First-principles data

crystal & symmetry & case & theory & result \\
\hline
(10-11)-oriented Rh$_{6}$MgAs$_{4}$ surface & P-6m2, no. 187 & Rh-terminated, with Mg beneath and, on the other side, As-terminated, with 2 Rh beneath & r2SCAN meta-GGA & mean surface energy 1.23 J/m²; mean tensile surface stress averaged over directions 1.1 N/m \\
InP & - & Be migration by the interstitial mechanism, zinc-blende, charge +2 & RPA+ on r2SCAN's orbitals & migration barrier (in all three dimensions) 1.02 eV \\
diamond cubic Si & Fd-3m & B on Si's site next to interstitial C & HSE06 hybrid DFT & transition level above valence band (+1/0) 0.15 eV; transition level below conduction band (+1/0) 1.00 eV; transition level above valence band (0/-1) 1.13 eV; transition level below conduction band (0/-1) 0.01 eV \\
NiAsS & P213 & - & r2SCAN meta-GGA & magnetic moment 0.06 μB/atom \\